Simulation summary

AlN [#186], ordered substitutional alloy with Si occupying 1/8 of the N sites, wurtzite structure, neutral Al8N7Si cell of symmetry P3m1 by RPBE → lattice constant a_avg expressed for the parent unit cell 3.245 Å, average lattice parameter c referred to the host unit cell 5.274 Å